First-principles data

According to r²SCAN, Y6SeS5 (C2/m) has an yttrium 4d density of states at the Fermi energy per eV per yttrium atom of 0.65, a selenium 4p density of states at the Fermi energy per eV per selenium atom of 0.077 and a sulfur 3p density of states at the Fermi energy per eV per sulfur atom of 0.065.
According to r²SCAN, Cu5Pd6V (Cmmm) has a vanadium 3d density of states at the Fermi energy per eV per vanadium atom of 1.66, a palladium 4d density of states at the Fermi energy per eV per palladium atom of 0.30 and a copper 3d density of states at the Fermi energy per eV per copper atom of 0.16.
According to r²SCAN, Hf4CP2N (P-3m1) has a hafnium 5d density of states at the Fermi energy per eV per hafnium atom of 0.54, a carbon 2p density of states at the Fermi energy per eV per carbon atom of 0.079, a phosphorus 3p density of states at the Fermi energy per eV per phosphorus atom of 0.098 and a nitrogen 2p density of states at the Fermi energy per eV per nitrogen atom of 0.043.
At the r²SCAN level, W2RhPt5 (Amm2) shows a tungsten 5d density of states at the Fermi energy per eV per tungsten atom of 0.55, a rhodium 4d density of states at the Fermi energy per eV per rhodium atom of 0.38 and a platinum 5d density of states at the Fermi energy per eV per platinum atom of 0.18.
At the r²SCAN level, Zn3AgMg (P21/m) shows a silver 4d density of states at the Fermi energy per eV per silver atom of 0.036 and a zinc 3d density of states at the Fermi energy per eV per zinc atom of 0.006.
According to r²SCAN, TaRhIr2 (P4/mmm) has a tantalum 5d density of states at the Fermi energy per eV per tantalum atom of 0.13, a rhodium 4d density of states at the Fermi energy per eV per rhodium atom of 0.33 and an iridium 5d density of states at the Fermi energy per eV per iridium atom of 0.38.
According to r²SCAN+rVV10, TiCrTe4 (C2/m) has a chromium 3d density of states at the Fermi energy per eV per chromium atom of 0.26, a titanium 3d density of states at the Fermi energy per eV per titanium atom of 0.39, a tellurium 5s density of states at the Fermi energy per eV per tellurium atom of 0.007 and a tellurium 5p density of states at the Fermi energy per eV per tellurium atom of 0.34.
At the r²SCAN level, DyZn3 (Pnma) shows a dysprosium 5d density of states at the Fermi energy per eV per dysprosium atom of 0.97 and a zinc 3d density of states at the Fermi energy per eV per zinc atom of 0.010.